When the etch step F(g) → F (on its neighbour Si), with the surface's Si-Si parted (the first reaction of F• near the Si-Si chain bond of (*Si)(*SiF)2SiF) on Si(110) with a full layer of F, one on each top Si atom (simulation cell with a 1.25 nm² cross-section parallel to the surface) is calculated with r²SCAN+rVV10, the ΔZPE of reaction (separated reactants → product) is 0.06 eV.
When an ordered monolayer of the thiol C6H5F9S (R-SH → RS* + ½ H2, R = 1H,1H,2H,2H-perfluorohexyl) on clean gold (111) surface (packing density 2.75 molecules/nm², 1 per supercell) is calculated with optB88-vdW on rev-vdW-DF2 geometries (remark: this kind of calculation missed its lab check; without the metal adatoms that real thiolates bind; such changes were mostly too negative; noisy by about 0.05 eV; without the herringbone reconstruction), the work function shift ΔΦ on coating is -0.29 eV.
When an O vacancy near the interface of orthorhombic HfO2(100) on amorphous SiO2 (3.0 Å into the orthorhombic HfO2 from interface 2, at a site bonded to 4 Hf) is calculated with HSE (remark: one site in one model), the net spin magnetic moment in charge state -2 is 0.00 Bohr magnetons and the nearest Hf–Hf spacing across the vacancy for q = -2 is 3.10 Å.
We ran r²SCAN molecular dynamics on the recoil ejection of W from the surface of initially adsorbate-free W(110) slab with Cl added at an areal density of 4.7 nm⁻² (W given 13.31 eV along the outward surface normal, 10 W-W and 2 W-Cl bonds to the rest of the surface, Δz = 1.83 Å below the highest atom, 0.85 nm² cell, 0 K, single run) and found that its largest force drawing W back toward the surface is 7.09 eV/Å, its displacement of W along the outward surface normal at the maximum restoring force is 0.82 Å, its ejection angle from the surface normal as the W clears the surface is 23 degrees, its kinetic energy of W parallel to the surface at the moment of escape is 0.10 eV, its slab kinetic energy as the W atom clears the surface is 2.14 eV and its max atomic displacement (slab atoms, at the time of W escape) is 1.78 Å.
We ran r²SCAN on the 81 O atoms in amorphous In-Zn oxide (In:Zn = 1:3) (defect-free, quenched sample 6) (remark: not checked against measurements; a learned potential made the glass) and found that its site-averaged O 1s binding energy shift ΔEB without final-state effects for the 13 atoms with a first coordination shell of 2 In and 2 Zn, relative to the overall O average is 0.04 eV, its site-averaged O 1s binding energy shift ΔEB without final-state effects for the 7 atoms with a first coordination shell of 3 In and 1 Zn, relative to the overall O average is 0.03 eV, its site-averaged O 1s binding energy shift ΔEB without final-state effects for the 5 atoms with a first coordination shell of 1 In and 2 Zn, relative to the overall O average is -0.37 eV, its site-averaged O 1s binding energy shift ΔEB without final-state effects for the 33 atoms with a first coordination shell of 1 In and 3 Zn, relative to the overall O average is 0.11 eV, its O 1s XPS binding energy shift from the all-O average (initial-state approximation, mean of the 3 sites coordinated to 3 Zn) is -0.57 eV and its O 1s XPS binding energy shift from the all-O average (initial-state approximation, mean of the 16 sites coordinated to 4 Zn) is -0.06 eV.
We ran harmonic transition-state theory on rev-vdW-DF2 on Al(CH3)2Cl* scission to Al(CH3)2* + Cl* on Al-terminated RuAl (100) precovered by 2.5 C5H4Et (EtCp) nm⁻² (1.61 nm² of surface per periodic cell) (remark: this method missed its lab check on clean surfaces' barriers; the saddle has no imaginary mode on a rigid slab; the layer rearranges into a higher form than its reference, and a lower one may exist; the search may have missed a lower arrangement of the layer; may be too fast, as any rise to the separated fragments isn't counted) and found that its log10 of the forward rate constant in s⁻¹ at 200 °C is 10.6, its log10 of the forward rate constant in s⁻¹ at 300 °C is 11.3 and its log10 of the forward rate constant in s⁻¹ at 400 °C is 11.8.
When the reaction Ir(C2H4)2(acac)* → Ir(CH3C(O)CC(CH3)O)(C2H4)2* + H* on Ir(111) precovered with 7.4 O per nm² (1.61 nm² cell, acac: acetylacetonate) is calculated with optB88-vdW//rev-vdW-DF2 (remark: the same calculation in rev-vdW-DF2 missed its lab check on clean surfaces' barriers; it binds differently on the clean surface), the TS energy shift, covered minus clean surface, gas-referenced is 1.50 eV.
We ran r²SCAN on H migration by the interstitial mechanism in Ta5N6 (P63/mcm) (at the highest saddle for diffusion in three dimensions, H next to 1 N) (remark: the real crystal is probably full of vacancies, unlike this ideal one) and found that its vibrational quantum of H for the lower of two modes orthogonal to the reaction coordinate (rigid host) is 224 meV and its vibrational quantum of H for the higher of two modes orthogonal to the reaction coordinate (rigid host) is 359 meV.
When the band of the O-H stretch of weakly hydrogen-bonded OH bonded to Si (the higher in wavenumber of 2 such; 2 modes per cell) at the reacting site before the step O-SiMe3* + WF6 → O-WF5* + SiMe3F (earlier: SiMe3(NMe2) binds at O-H and loses NMe2 as HNMe2) on (101) surface of α-cristobalite SiO2 with 4.9 Q³ silanols/nm² (cell covering 1.6 square nanometres) is calculated with r²SCAN+rVV10, the average interatomic distance in the bonds that stretch is 0.965 Å, the bond-projected interatomic force constant in Cartesian coordinates is 48.6 eV/Å² and the HB length (H...O) is 2.42 Å.
We ran r²SCAN+rVV10//rev-vdW-DF2 on the reaction SiH3Cl* → SiH2Cl* + H* on Si-terminated MnP-type RhSi(011) (axes b < a < c) precovered with 4.4 PF3 per nm² (1.58 nm² cell) (remark: the same calculation in rev-vdW-DF2 missed its lab check on clean surfaces' barriers; any barrier to entering the layer is left out; the top lies below the separated reactants or products) and found that its apparent activation energy relative to the gas-phase reactant is -0.37 eV.
We ran r²SCAN on a Zn atom (bonded to 4 O; 2.56 Å from the defect) at interstitial H (charge +1; as a hydroxyl; nearest metals Zn at 2.5 Å, Zn at 2.6 Å, In at 2.8 Å, In at 2.8 Å and In at 3.2 Å) in amorphous phase of In-Ga-Zn-O with 2:1:2 cation stoichiometry (remark: not checked against measurements; a learned potential made the glass; includes a lasting rearrangement of the glass; without the cell's charged background, about 0.2 eV higher per unit of positive charge; with the core hole its sign may differ) and found that its Zn 1s binding energy shift in the initial-state approximation, relative to the Zn mean in the pristine film is 0.16 eV and its initial-state contribution to the Zn 1s binding energy shift, referenced to the same atom with no defect present is 0.31 eV.
When the gas-phase reaction RuCp2 + Si(OCH3)(OSiH3)3 → Ru(CH3O)Cp + Si(OSiH3)3(cyclo[CHCHCHCHCH]) (second reactant: a molecular model of a methoxy group; surface modeled: silica) is calculated with PBE0-D3(BJ)//ωB97X-D3(BJ) (remark: not checked against measurements; another of the model's groups binds in the highest saddle, which may lie too low; a lower saddle may exist), the ΔHTS (298 K, singlet, step 1 of 2, vs. separated reactants) is 221.5 kJ/mol.